DFT results

Within r2SCAN, strontium tetrafluoroborate (C2/m) is found to have a bulk over shear modulus of 3.22, a longitudinal sound speed of 4.51 km/s, a transverse sound speed of 2.12 km/s, a mean sound speed of 2.38 km/s, a Debye temperature of 315 K and a minimum lattice thermal conductivity of 0.96 W/(m K).
Within r²SCAN+rVV10, Bi6Sn2Sr5 (Pbam) is found to have a volume of 36.1 Å³/atom.
Within r2SCAN, AlHfIr2 (I4/mmm) is found to have a permittivity at 633 nm (ε1) of 14 and a permittivity at 633 nm (ε2) of 11.
MoNi5Zn4 (P4/mmm) was studied in r2SCAN, where its absorption of a small sphere in water (400 to 700 nm) equals 18 μm²/μm³ and its absorption of a small sphere in water (700 to 1350 nm) equals 4.5 μm²/μm³.